Relaxed structures from a DFT study of these cases:
- P on Si's site with added H near the interface of nitrided SiO2 on 4H-SiC(11-20)
- P on Si's site near the interface of nitrided SiO2 on 4H-SiC(11-20)

They can include metastable forms and reference structures, such as a clean host or a free molecule. Learned potentials proposed many of the starting structures, and made any amorphous part.

A periodic cell (C68H5N12O60PSi106), relaxed in HSE06:
252
Lattice="10.6618 0 0 0 10.0772 0 0.2082 1.0451 27.3764" pbc="T T T"
Si 2.63 0.176 0.612
C 2.72 2.14 0.579
Si 8.008 0.418 0.74
Si 0.947 2.894 0.655
Si 9.947 5.398 0.697
Si 6.197 7.828 0.727
C 6.297 9.702 0.715
Si 6.26 2.866 0.804
Si 4.587 5.296 0.798
Si 0.934 7.852 0.789
N 7.844 2.164 0.931
N 6.207 4.616 0.919
N 0.87 4.655 0.871
N 4.626 7.047 0.924
N 10.01 7.146 0.918
N 1.002 9.614 0.867
C 0.035 2.141 2.145
C 8.93 4.681 2.138
C 3.615 9.671 2.138
Si 0.071 0.251 2.182
Si 5.371 0.277 2.211
Si 3.576 2.756 2.214
Si 8.906 2.79 2.191
C 3.576 4.654 2.234
Si 1.813 5.286 2.217
Si 7.16 5.298 2.214
C 1.874 7.166 2.234
C 7.204 7.184 2.165
Si 3.645 7.764 2.219
Si 8.978 7.811 2.194
C 8.958 9.714 2.166
C 5.34 2.159 2.261
Si 2.713 0.234 3.715
Si 8.064 0.264 3.741
C 2.686 2.132 3.735
Si 0.912 2.767 3.731
Si 9.817 5.299 3.736
Si 6.295 7.814 3.739
C 0.933 9.702 3.748
C 6.282 9.706 3.734
C 8.058 2.166 3.762
Si 6.266 2.783 3.773
C 0.929 4.659 3.758
C 6.28 4.676 3.771
Si 4.49 5.29 3.771
C 4.515 7.19 3.773
C 9.827 7.199 3.761
Si 0.953 7.809 3.762
Si 0.053 0.257 5.287
Si 5.388 0.258 5.272
C 0.043 2.15 5.281
C 5.375 2.153 5.295
Si 3.594 2.768 5.278
Si 8.933 2.779 5.298
C 3.599 4.658 5.295
C 8.934 4.669 5.282
Si 1.822 5.29 5.29
Si 7.161 5.302 5.299
C 1.836 7.187 5.292
C 7.171 7.195 5.278
Si 3.613 7.815 5.29
Si 8.944 7.817 5.293
C 3.608 9.704 5.264
C 8.939 9.706 5.283
Si 2.714 0.261 6.809
Si 8.047 0.262 6.822
C 2.71 2.153 6.82
C 8.042 2.156 6.834
Si 0.935 2.775 6.818
Si 6.266 2.783 6.826
C 0.937 4.663 6.826
C 6.271 4.672 6.835
Si 4.493 5.298 6.826
Si 9.826 5.299 6.823
C 4.497 7.193 6.823
C 9.829 7.193 6.828
Si 0.941 7.815 6.82
Si 6.272 7.82 6.808
C 0.94 9.704 6.826
C 6.271 9.708 6.808
C 1.826 7.192 8.349
C 7.161 7.2 8.337
Si 3.602 7.822 8.349
C 3.602 9.713 8.347
Si 5.381 10.348 8.336
C 5.378 2.165 8.355
C 10.709 2.151 8.356
Si 3.601 2.783 8.36
Si 8.933 2.776 8.371
C 3.605 4.67 8.36
C 8.937 4.666 8.362
Si 1.827 5.297 8.357
Si 7.165 5.309 8.366
Si 8.934 7.817 8.358
C 8.937 9.706 8.362
Si 10.711 10.336 8.368
C 2.71 2.161 9.904
C 8.042 2.154 9.914
Si 0.93 2.771 9.897
Si 6.27 2.802 9.885
C 0.94 4.659 9.891
C 6.283 4.69 9.911
Si 4.504 5.309 9.887
Si 9.823 5.289 9.904
C 4.497 7.204 9.877
C 9.811 7.185 9.897
Si 0.93 7.811 9.879
Si 6.266 7.834 9.863
C 0.937 9.701 9.913
C 6.271 9.72 9.86
Si 2.71 10.343 9.889
Si 8.05 10.337 9.902
C 10.708 2.136 11.433
C 5.386 2.206 11.41
Si 3.599 2.799 11.442
C 3.639 4.689 11.428
Si 1.844 5.285 11.415
C 1.822 7.189 11.386
C 7.138 7.231 11.403
Si 3.598 7.831 11.397
Si 8.948 7.811 11.447
C 3.602 9.727 11.421
C 8.94 9.698 11.449
Si 5.38 10.386 11.364
Si 8.922 2.751 11.467
C 8.93 4.652 11.451
Si 7.162 5.316 11.468
Si 10.717 10.314 11.473
C 4.534 7.229 12.917
P 6.257 7.893 12.9
C 6.261 9.746 12.864
C 2.682 2.156 13.016
Si 0.909 2.72 12.992
Si 6.276 2.796 12.983
C 0.957 4.626 12.955
Si 4.533 5.32 12.98
Si 9.863 5.267 12.963
C 9.857 7.154 12.97
Si 0.991 7.775 12.956
Si 2.708 10.348 12.974
Si 8.082 10.272 13.028
C 8.036 2.116 13.054
C 6.332 4.715 13.074
C 0.959 9.666 13.065
N 5.238 2.137 14.233
N 2.054 7.08 14.184
N 10.615 1.972 14.301
N 3.55 4.631 14.277
Si 5.347 10.461 14.333
Si 3.667 2.879 14.443
Si 1.945 5.347 14.374
Si 3.602 7.834 14.426
N 9.038 9.536 14.376
C 3.653 9.695 14.447
Si 9.053 2.731 14.541
C 9.111 4.612 14.577
Si 7.354 5.266 14.649
Si 9.096 7.759 14.579
Si 10.626 10.311 14.56
N 7.685 6.893 15.104
H 6.868 7.469 15.218
H 3.146 10.047 15.354
O 6.344 10.063 15.539
O 1.072 5.024 15.721
O 10.142 7.107 15.69
H 8.48 2.224 15.806
O 6.441 4.639 15.84
O 4.238 7.321 15.833
Si 10.161 5.473 15.915
O 3.153 2.522 15.961
O 0.479 9.907 16.082
O 4.134 4.653 17.146
Si 6.399 10.002 17.129
Si 5.727 4.962 17.237
Si 3.315 3.288 17.395
O 9.641 5.07 17.392
Si 4.659 7.555 17.377
O 5.167 9.073 17.593
O 7.782 9.347 17.576
O 6.387 1.405 17.722
O 5.856 6.508 17.671
Si 0.551 9.942 17.716
O 1.888 3.531 18.075
O 0.404 1.399 18.161
O 6.353 3.974 18.342
O 1.968 9.394 18.273
O 3.448 7.305 18.41
O 4.19 2.441 18.475
O 10.081 9.118 18.546
Si 5.79 2.511 18.714
Si 0.943 2.632 19.028
Si 9.914 5.007 18.979
Si 8.534 9.267 18.996
O 0.485 5.996 19.339
Si 2.778 8.46 19.323
O 10.314 3.51 19.431
O 7.905 8.002 19.775
O 8.647 5.487 19.874
O 8.264 10.559 19.944
O 3.987 9.241 20.053
O 6.253 2.232 20.214
O 1.805 2.165 20.305
O 1.829 7.861 20.492
Si 8.455 6.848 20.749
Si 0.689 6.76 20.751
Si 7.2 1.162 20.966
O 9.923 7.383 21.212
Si 4.572 9.736 21.471
O 6.158 10.099 21.482
O 3.743 0.996 21.8
Si 2.364 1.813 21.761
O 1.048 5.7 21.924
O 7.488 6.609 22.013
O 8.044 1.962 22.096
O 1.19 0.961 22.493
O 2.697 3.128 22.648
O 9.681 4.109 22.648
O 4.3 8.567 22.55
O 7.007 4.217 22.928
Si 8.323 3.268 23.023
Si 0.185 5.137 23.175
Si 6.855 5.795 23.278
O 5.321 6.306 23.548
Si 4.941 7.874 23.854
O 10.198 6.346 24
O 6.389 8.525 24.079
Si 1.033 10.836 24.088
Si 2.338 3.373 24.205
O 1.209 4.506 24.239
O 8.573 2.772 24.549
O 1.907 9.575 24.544
O 10.146 10.727 24.46
O 7.705 5.978 24.654
O 1.675 2.043 24.835
O 7.57 10.512 25.019
O 3.606 3.753 25.111
Si 9.104 6.652 25.124
O 4.005 8.218 25.144
O 8.886 8.249 25.053
Si 8.893 1.334 25.198
Si 7.435 8.928 25.211
Si 2.851 9.168 25.787
Si 4.044 4.004 26.641
O 9.533 6.133 26.596
O 6.916 8.412 26.643
O 3.388 10.489 26.631
O 9.152 1.344 26.785
H 0.417 3.631 26.794
O 1.888 8.374 26.816
O 5.594 3.486 26.853
O 4.114 5.629 26.867
H 5.968 11.092 27.2

A periodic cell (C68H5N12O60PSi106), relaxed in HSE06:
252
Lattice="10.6618 0 0 0 10.0772 0 0.2082 1.0451 27.3764" pbc="T T T"
Si 2.632 0.167 0.617
C 2.722 2.128 0.583
Si 8.012 0.402 0.745
Si 0.948 2.88 0.658
Si 9.951 5.386 0.698
Si 6.198 7.814 0.733
C 6.302 9.687 0.722
Si 6.262 2.85 0.806
Si 4.59 5.281 0.802
Si 0.938 7.84 0.789
N 7.846 2.148 0.933
N 0.873 4.641 0.872
N 6.21 4.601 0.921
N 4.629 7.031 0.929
N 10.015 7.133 0.921
N 1.006 9.602 0.871
C 0.038 2.125 2.147
C 8.933 4.665 2.138
C 3.618 9.655 2.141
Si 0.075 0.235 2.187
Si 5.375 0.26 2.217
Si 3.579 2.741 2.218
Si 8.909 2.774 2.192
C 3.58 4.638 2.237
Si 1.817 5.27 2.219
Si 7.163 5.281 2.217
C 1.877 7.15 2.233
C 7.208 7.168 2.17
Si 3.648 7.748 2.224
Si 8.982 7.795 2.197
C 8.962 9.698 2.17
C 5.343 2.142 2.264
Si 2.718 0.214 3.72
Si 8.068 0.245 3.744
C 2.689 2.113 3.738
Si 0.915 2.748 3.733
Si 9.821 5.28 3.736
Si 6.299 7.795 3.748
C 6.286 9.687 3.74
C 8.061 2.148 3.763
Si 6.27 2.764 3.776
C 0.932 4.641 3.759
C 6.284 4.658 3.774
Si 4.494 5.271 3.774
C 4.519 7.171 3.779
C 9.831 7.181 3.763
Si 0.957 7.79 3.764
C 0.938 9.683 3.751
Si 0.058 0.236 5.29
Si 5.393 0.236 5.279
C 0.046 2.13 5.282
C 5.378 2.131 5.298
Si 3.597 2.747 5.282
Si 8.937 2.759 5.297
C 3.602 4.637 5.298
C 8.938 4.648 5.281
Si 1.826 5.27 5.292
Si 7.164 5.281 5.302
C 1.842 7.167 5.294
C 7.176 7.175 5.292
Si 3.62 7.793 5.298
Si 8.949 7.797 5.296
C 3.614 9.682 5.27
C 8.944 9.686 5.284
C 2.713 2.129 6.823
C 8.045 2.134 6.832
Si 0.938 2.753 6.819
Si 6.269 2.76 6.828
C 0.939 4.641 6.826
C 6.274 4.649 6.835
Si 4.496 5.274 6.829
Si 9.829 5.277 6.821
C 4.504 7.169 6.831
C 9.835 7.171 6.828
Si 0.948 7.793 6.823
Si 6.28 7.796 6.831
C 0.946 9.682 6.829
C 6.277 9.684 6.816
Si 2.72 10.313 6.815
Si 8.053 10.317 6.821
Si 5.388 10.318 8.345
C 5.379 2.136 8.356
C 10.711 2.128 8.356
Si 3.603 2.755 8.363
Si 8.936 2.755 8.367
C 3.604 4.644 8.36
C 8.938 4.643 8.358
Si 1.828 5.274 8.357
Si 7.165 5.282 8.368
C 1.836 7.169 8.351
C 7.171 7.174 8.371
Si 3.614 7.795 8.36
Si 8.944 7.794 8.361
C 3.61 9.685 8.355
C 8.945 9.684 8.357
Si 10.72 10.313 8.369
C 2.709 2.127 9.906
C 8.041 2.132 9.905
Si 0.93 2.748 9.895
Si 6.268 2.766 9.887
C 0.935 4.638 9.889
C 6.277 4.657 9.904
Si 4.502 5.277 9.887
Si 9.819 5.272 9.898
C 4.514 7.173 9.887
C 9.825 7.166 9.894
Si 0.948 7.788 9.884
Si 6.286 7.8 9.922
C 0.949 9.678 9.915
C 6.281 9.686 9.867
Si 2.724 10.309 9.899
Si 8.057 10.315 9.892
C 5.381 2.138 11.409
C 10.7 2.123 11.427
Si 3.592 2.754 11.444
C 3.622 4.644 11.418
C 8.916 4.642 11.441
Si 1.838 5.258 11.413
C 1.864 7.165 11.388
Si 3.638 7.789 11.415
Si 8.938 7.793 11.435
C 3.62 9.686 11.441
C 8.948 9.685 11.428
Si 5.403 10.318 11.384
Si 8.916 2.744 11.453
Si 7.142 5.314 11.452
C 7.124 7.221 11.512
Si 10.722 10.302 11.464
Si 9.857 5.272 12.938
C 9.927 7.156 12.921
Si 1.018 7.78 12.935
C 6.307 9.697 12.918
C 2.667 2.135 13.021
C 8.018 2.111 13.029
Si 0.893 2.708 12.989
Si 6.248 2.757 12.959
C 0.939 4.611 12.955
C 6.266 4.638 13.003
Si 4.488 5.266 12.971
C 4.55 7.152 12.976
Si 2.716 10.33 12.988
Si 8.091 10.286 12.987
C 0.963 9.667 13.059
P 6.215 7.874 13.234
N 5.214 2.143 14.226
N 7.428 7.049 14.171
N 2.026 7.094 14.192
N 10.581 1.982 14.298
N 3.495 4.619 14.284
N 9.025 9.552 14.32
Si 3.641 2.87 14.448
Si 7.272 5.325 14.43
Si 1.89 5.367 14.378
Si 8.997 7.79 14.387
Si 5.357 10.463 14.367
Si 9.006 2.742 14.519
C 9.024 4.639 14.53
Si 3.596 7.813 14.469
C 3.658 9.683 14.463
Si 10.611 10.313 14.547
H 5.73 8.252 14.558
H 3.146 10.036 15.366
O 6.387 10.239 15.583
O 0.937 5.148 15.7
O 9.669 7.092 15.712
H 8.433 2.252 15.789
O 6.481 4.934 15.783
Si 10.001 5.486 15.895
O 4.058 7.272 15.928
O 3.154 2.524 15.981
O 0.442 9.902 16.074
O 4.166 4.675 17.096
Si 5.744 5.049 17.197
Si 6.378 10.027 17.154
Si 3.341 3.324 17.396
O 9.569 5.07 17.396
Si 4.607 7.583 17.409
O 5.104 9.115 17.531
O 7.735 9.32 17.602
O 5.831 6.57 17.716
Si 0.531 9.971 17.709
O 6.396 1.391 17.83
O 0.427 1.441 18.127
O 1.911 3.578 18.072
O 6.41 4.001 18.222
O 1.938 9.397 18.266
O 4.222 2.522 18.503
O 3.446 7.329 18.498
O 10.054 9.173 18.552
Si 5.825 2.583 18.721
Si 0.956 2.669 19.01
Si 9.888 5.032 18.977
Si 8.508 9.297 19.012
O 0.45 6.039 19.328
O 10.324 3.541 19.419
Si 2.744 8.502 19.352
O 7.896 8.037 19.812
O 8.629 5.507 19.886
O 8.249 10.606 19.941
O 3.938 9.327 20.058
O 6.308 2.374 20.232
O 1.805 2.186 20.292
O 1.793 7.903 20.517
Si 0.667 6.781 20.754
Si 8.441 6.867 20.766
Si 7.199 1.234 20.96
O 9.907 7.396 21.234
O 6.133 10.182 21.446
Si 4.555 9.795 21.471
O 3.73 1.045 21.838
Si 2.344 1.849 21.761
O 1.035 5.71 21.915
O 7.472 6.62 22.025
O 8.053 1.981 22.118
O 1.171 0.988 22.485
O 4.317 8.602 22.532
O 2.658 3.172 22.643
O 9.68 4.125 22.67
Si 8.322 3.286 23.048
O 7.002 4.23 22.952
Si 0.182 5.161 23.182
Si 6.845 5.809 23.292
O 5.311 6.326 23.55
Si 4.94 7.899 23.841
O 10.189 6.372 23.997
O 6.391 8.542 24.075
Si 1.018 10.856 24.079
Si 2.322 3.398 24.208
O 1.21 4.548 24.255
O 1.896 9.599 24.539
O 10.132 10.737 24.451
O 8.569 2.786 24.573
O 7.697 5.999 24.666
O 1.649 2.067 24.827
O 7.559 10.524 25.035
O 3.601 3.748 25.112
Si 9.1 6.668 25.13
O 3.996 8.238 25.125
O 8.884 8.265 25.067
Si 8.887 1.34 25.207
Si 7.429 8.937 25.217
Si 2.842 9.18 25.778
Si 4.044 3.993 26.642
O 9.536 6.133 26.595
O 6.905 8.405 26.642
O 3.385 10.492 26.628
O 9.159 1.332 26.792
H 0.418 3.617 26.798
O 1.887 8.375 26.807
O 5.593 3.473 26.854
O 4.115 5.618 26.87
H 5.971 11.077 27.207

A periodic cell (C68H5N12O60PSi106, charge +1, net moment 1 μB), relaxed in HSE06:
252
Lattice="10.6618 0 0 0 10.0772 0 0.2082 1.0451 27.3764" pbc="T T T"
Si 2.629 0.168 0.614
C 2.72 2.129 0.581
Si 8.01 0.402 0.739
Si 0.947 2.88 0.654
Si 9.949 5.386 0.692
Si 6.196 7.814 0.728
C 6.299 9.688 0.719
Si 6.261 2.85 0.801
Si 4.588 5.282 0.798
Si 0.934 7.841 0.787
N 7.844 2.148 0.931
N 0.87 4.641 0.87
N 6.208 4.601 0.919
N 4.627 7.032 0.929
N 10.012 7.133 0.92
N 1.003 9.602 0.871
C 0.036 2.125 2.146
C 8.931 4.665 2.135
C 3.616 9.655 2.14
Si 0.072 0.236 2.183
Si 5.372 0.26 2.212
Si 3.578 2.741 2.213
Si 8.907 2.774 2.187
C 3.578 4.638 2.236
Si 1.815 5.271 2.214
Si 7.162 5.281 2.211
C 1.875 7.15 2.233
C 7.205 7.168 2.168
Si 3.646 7.749 2.22
Si 8.979 7.796 2.193
C 8.96 9.698 2.167
C 5.341 2.142 2.262
Si 2.716 0.215 3.716
Si 8.066 0.245 3.739
C 2.688 2.114 3.738
Si 0.914 2.748 3.728
Si 9.819 5.28 3.729
Si 6.297 7.795 3.741
C 6.284 9.687 3.738
C 8.059 2.147 3.761
Si 6.268 2.764 3.77
C 0.93 4.641 3.758
C 6.281 4.657 3.771
Si 4.492 5.272 3.768
C 4.517 7.171 3.779
C 9.829 7.18 3.761
Si 0.955 7.791 3.76
C 0.936 9.684 3.751
Si 0.056 0.236 5.284
Si 5.391 0.236 5.272
C 0.045 2.13 5.282
C 5.376 2.13 5.296
Si 3.596 2.747 5.276
Si 8.936 2.758 5.29
C 3.601 4.637 5.297
C 8.936 4.648 5.279
Si 1.825 5.271 5.285
Si 7.163 5.281 5.293
C 1.841 7.167 5.295
C 7.174 7.174 5.289
Si 3.617 7.795 5.293
Si 8.947 7.798 5.288
C 3.612 9.683 5.271
C 8.943 9.686 5.283
C 2.712 2.129 6.824
C 8.043 2.133 6.831
Si 0.938 2.754 6.813
Si 6.267 2.756 6.82
C 0.939 4.642 6.826
C 6.271 4.646 6.832
Si 4.494 5.274 6.822
Si 9.829 5.278 6.811
C 4.502 7.169 6.834
C 9.834 7.171 6.827
Si 0.947 7.795 6.818
Si 6.277 7.797 6.817
C 0.944 9.682 6.829
C 6.277 9.684 6.814
Si 2.717 10.314 6.811
Si 8.053 10.317 6.815
Si 1.828 5.277 8.349
Si 8.945 7.798 8.347
Si 5.383 10.312 8.335
C 5.377 2.131 8.356
C 10.711 2.13 8.358
Si 3.602 2.755 8.356
Si 8.937 2.754 8.354
C 3.603 4.644 8.361
C 8.937 4.641 8.355
Si 7.166 5.276 8.351
C 1.834 7.171 8.357
C 7.175 7.166 8.36
Si 3.609 7.799 8.353
C 3.607 9.687 8.357
C 8.943 9.685 8.362
Si 10.719 10.315 8.362
C 2.71 2.134 9.91
C 8.042 2.133 9.902
Si 0.931 2.75 9.888
Si 6.266 2.753 9.879
C 0.936 4.641 9.892
C 6.271 4.649 9.897
Si 4.495 5.276 9.88
Si 9.824 5.269 9.88
C 4.507 7.172 9.897
C 9.83 7.16 9.885
Si 0.949 7.801 9.884
Si 6.267 7.807 9.859
C 0.952 9.686 9.915
C 6.278 9.677 9.866
Si 2.721 10.318 9.891
Si 8.045 10.323 9.897
C 5.378 2.13 11.416
C 10.702 2.122 11.433
Si 8.919 2.744 11.434
Si 3.591 2.758 11.441
C 8.921 4.644 11.439
C 3.619 4.656 11.424
Si 1.834 5.268 11.408
Si 7.144 5.264 11.426
C 1.86 7.175 11.405
C 7.15 7.198 11.449
Si 3.636 7.806 11.414
Si 8.995 7.803 11.409
C 3.612 9.695 11.448
C 8.965 9.674 11.427
Si 5.414 10.311 11.382
Si 10.733 10.295 11.459
Si 6.243 2.752 12.949
Si 9.846 5.268 12.94
C 9.901 7.166 12.944
Si 1.014 7.792 12.942
P 6.314 7.784 12.936
C 6.29 9.598 12.947
Si 8.012 10.331 12.854
C 2.669 2.142 13.032
C 8.011 2.119 13.021
Si 0.898 2.725 12.98
C 0.933 4.625 12.96
C 6.259 4.641 13.001
Si 4.481 5.269 12.97
C 4.617 7.18 12.999
Si 2.716 10.339 12.989
C 0.952 9.677 13.087
N 5.233 2.109 14.233
N 2.058 7.098 14.191
N 7.289 7.139 14.186
N 10.585 2.015 14.309
N 3.5 4.622 14.291
Si 7.221 5.342 14.437
Si 1.89 5.369 14.383
Si 8.941 7.735 14.381
N 8.987 9.577 14.396
Si 5.352 10.433 14.372
Si 8.994 2.758 14.508
Si 3.65 2.864 14.456
C 8.987 4.661 14.531
Si 3.613 7.822 14.473
C 3.66 9.68 14.473
Si 10.691 10.368 14.568
H 8.421 9.859 15.206
H 3.157 10.032 15.383
O 6.394 10.106 15.569
O 0.909 5.188 15.693
O 9.574 7.087 15.733
H 8.425 2.232 15.771
O 6.456 4.976 15.798
Si 9.97 5.481 15.912
O 4.194 7.318 15.894
O 3.164 2.53 15.987
O 0.429 9.924 16.095
O 4.152 4.692 17.106
Si 5.728 5.065 17.226
Si 6.371 10.029 17.171
Si 3.334 3.333 17.409
O 9.546 5.052 17.401
Si 4.621 7.597 17.428
O 5.112 9.129 17.588
O 7.763 9.366 17.583
O 6.377 1.433 17.739
Si 0.536 9.991 17.744
O 5.828 6.578 17.764
O 0.405 1.459 18.135
O 1.897 3.581 18.065
O 6.407 4.006 18.222
O 1.95 9.433 18.276
O 3.404 7.34 18.445
O 4.217 2.528 18.504
O 10.06 9.166 18.551
Si 5.822 2.583 18.709
Si 0.949 2.682 19.026
Si 9.868 5.032 18.99
Si 8.515 9.296 19.018
O 0.425 6.05 19.314
O 10.315 3.547 19.431
Si 2.739 8.502 19.353
O 7.881 8.028 19.777
O 8.604 5.507 19.885
O 8.25 10.601 19.937
O 3.953 9.286 20.061
O 6.31 2.34 20.203
O 1.808 2.191 20.29
O 1.775 7.903 20.5
Si 0.645 6.787 20.747
Si 8.417 6.871 20.763
Si 7.199 1.221 20.968
O 9.885 7.41 21.215
O 6.137 10.165 21.442
Si 4.558 9.779 21.476
O 3.734 1.038 21.807
Si 2.35 1.846 21.762
O 1.013 5.711 21.897
O 7.449 6.63 22.017
O 8.046 1.984 22.112
O 1.178 0.983 22.479
O 4.309 8.598 22.541
O 2.672 3.166 22.639
O 9.676 4.122 22.663
O 6.998 4.234 22.938
Si 8.316 3.289 23.048
Si 0.176 5.159 23.177
Si 6.835 5.81 23.292
O 5.301 6.321 23.553
Si 4.934 7.894 23.852
O 10.185 6.372 23.988
O 6.386 8.538 24.074
Si 1.016 10.856 24.077
Si 2.326 3.398 24.204
O 1.215 4.55 24.238
O 10.128 10.742 24.44
O 1.894 9.599 24.538
O 8.56 2.786 24.57
O 7.696 5.997 24.657
O 1.647 2.07 24.819
O 7.556 10.523 25.027
O 3.601 3.749 25.109
Si 9.098 6.668 25.125
O 3.992 8.235 25.132
O 8.881 8.264 25.061
Si 8.883 1.339 25.202
Si 7.427 8.937 25.214
Si 2.837 9.18 25.779
Si 4.043 3.993 26.64
O 9.535 6.133 26.589
O 6.906 8.404 26.64
O 3.382 10.493 26.628
O 9.157 1.33 26.787
H 0.415 3.617 26.795
O 1.882 8.375 26.806
O 5.591 3.472 26.852
O 4.113 5.618 26.868
H 5.968 11.078 27.204
